First-principles data

Calculations on the (11-20) face of rhombohedral NdCo12B6 [R-3m] with r2SCAN yield a surface energy of 2.60 J m⁻².
Calculations on the (11-20) face of hexagonal Pt2Bi3 [P6_3/mmc] with r2SCAN yield a surface energy of 0.54 J m⁻².
With r2SCAN, we obtain for the (001) face of monoclinic CsBaPO4 [P2_1/m] a surface energy of 0.19 J m⁻².
With r2SCAN, we obtain for the (001) face of tetragonal HoTiGe [P4/nmm] a surface energy of 0.85 J m⁻².
With r2SCAN, we obtain for the (021) face of orthorhombic Ni2GeP [Pbcm] (NSP calculation) a surface energy of 1.30 J m⁻².
Calculations on the (001) face of tetragonal Sr2SnO4 [P4_2/ncm] with r2SCAN yield a surface energy of 0.84 J m⁻².
Calculations on the (111) face of triclinic Hf3SnO8 [P1] with r2SCAN yield a surface energy of 1.48 J m⁻².
With r2SCAN, we obtain for the (20-21) face of hexagonal MnGe [P6_3/mmc] a surface energy of 1.29 J m⁻².